With r²SCAN, we obtain for ScPt₄Al (I4/mmm) a shear modulus μ of 90.8 GPa and an elastic modulus (E) of 238 GPa.